Calculated properties

DFT (r2SCAN) run on CeRu3C (Pm-3m) finished: line resistivity at 8 nm linewidth and 300 K (square cross-section, r2SCAN) = 40.1 μΩ·cm
DFT (r2SCAN) run on hexagonal Hf₂BiP (#194) finished: line resistivity at 8 nm linewidth and 300 K (square cross-section, r2SCAN) = 76.2 μΩ·cm